Calculated properties

compound & space group & case & method & onset energy of strong light absorption (abs. coeff. 10/μm) [eV] & 589 nm reflectivity [%] & index of refraction at 589 nm & k (589 nm) & index of refraction at 193 nm & k (193 nm) \\
\hline
cubic Pb3ZnTe4 & P-43m & - & mBJ & 2.094 & 35.14 & 3.844 & 0.494 & 0.818 & 1.574 \\
trigonal InSbSSe2 & P3m1 & uniaxially strained by -0.5% along [11-20] & r2SCAN+rVV10 & 1.754 & 48.10 & 4.611 & 2.014 & 1.087 & 1.627 \\
trigonal HgZn5S5Se & P3m1 & -2.4% [0001] uniaxial strain, lateral dimensions fixed & GGA-PBEsol & 3.072 & 23.46 & 2.864 & 0.191 & 2.399 & 1.995 \\
tetragonal ordered AlSb0.5P0.5 & I-42d & - & HSE & 3.010 & 27.38 & 3.193 & 0.079 & 1.454 & 2.710 \\
perovskite bismuth indate & Pna21 & biaxially strained by +0.75% in the (100) plane & r²SCAN & 3.607 & 17.77 & 2.457 & 0.000 & 2.007 & 1.493 \\
tetragonal Ba3Pb5O8 & I4mm & - & r²SCAN & 2.814 & 21.64 & 2.740 & 0.003 & 1.584 & 1.531 \\
tetragonal strontium tin oxide & I4/mcm & - & rMS-RPBEl & 3.814 & 12.52 & 2.095 & 0.000 & 2.452 & 0.432 \\
tetragonal Bi3O4At & P4/mmm & - & r2SCAN+rVV10 & 2.837 & 23.83 & 2.890 & 0.211 & 2.020 & 1.756 \\